First-principles data

PBEsol run on ScPdCuSn (F-43m), neutral Pd-on-Cu antisite, 32-atom cell finished: density of states N(E) averaged over approximately EF ± 0.4 eV = 0.389 states/eV per atom
SCAN run on AgCuAl3 (I4mm) (remark: doubtful) finished: density of states N(E) averaged over approximately EF ± 0.4 eV = 0.321 states/eV per atom
PBEsol run on GdTiO3 (Pnma) (remark: doubtful) finished: density of states N(E) averaged over approximately EF ± 0.4 eV = 0.552 states/eV per atom, spin polarisation near the Fermi level = -72.01 %, maximum local spin moment = 6.702 μ_B
LDA run on Mn5Si (manganese silicide) (P-62m) finished: density of states N(E) averaged over approximately EF ± 0.4 eV = 1.119 states/eV per atom
r2SCAN+SOC run on WRu12 (Im-3) finished: density of states N(E) averaged over approximately EF ± 0.4 eV = 1.085 states/eV per atom
rev-vdW-DF2 run on intermetallic LiMgPdSn (F-43m) finished: density of states N(E) averaged over approximately EF ± 0.4 eV = 0.273 states/eV per atom
HSE06 run on Zr5Sb3As (P63/mcm), P substituting for Sb, 1 in 12 finished: density of states N(E) averaged over approximately EF ± 0.4 eV = 0.436 states/eV per atom
r2SCAN run on intermetallic TaRu3IrCo3 (P-4m2), V_Ir^{×} defect, 32-atom supercell finished: density of states N(E) averaged over approximately EF ± 0.4 eV = 1.206 states/eV per atom
vdW-DF3-opt1 run on HfWC (hafnium tungsten carbide) (P31m) finished: density of states N(E) averaged over approximately EF ± 0.4 eV = 0.479 states/eV per atom
PBEsol run on Y3CTe (Cmcm), Ti_Y defect (14-fold site), site fraction 1/18 finished: density of states N(E) averaged over approximately EF ± 0.4 eV = 0.765 states/eV per atom
HSE06 run on intermetallic Sc4IrPd3 (P4/mmm), Li_Pd defect (14-fold site), site fraction 1/12 finished: density of states N(E) averaged over approximately EF ± 0.4 eV = 0.460 states/eV per atom
BEEF-vdW run on MgMnIn4Se8 (R3m), P substituting for Se (next to 4 In), 1 in 16 (remark: not the ground state) finished: density of states N(E) averaged over approximately EF ± 0.4 eV = 0.172 states/eV per atom, spin polarisation near the Fermi level = 82.65 %, total magnetization of the cell = 8.956 μ_B, maximum local spin moment = 4.131 μ_B